| crystal | system | theory | remark | Bader charge of Hf (ground state) [e] | Bader charge of Hf (with the core hole, counting its charge) [e] |
|---|---|---|---|---|---|
| aminated monoclinic HfO2(001) with 3.8 × 10¹⁴ cm⁻² bridging NH2 and 3.8 × 10¹⁴ cm⁻² bridging OH | surface Hf atom (bonded to 6 O, and to O of the adsorbate; 1.6 Å below the adsorbate-free surface's top heavy atom) beside reacted CO2 (turned into CH2NO2 (with NH2 from the slab, on Hf)), coverage 0.95 per nm² | r²SCAN on r²SCAN+rVV10 geometries | the surface is metastable, as it has a lower form; other products may be lower | 2.66 | 2.81 |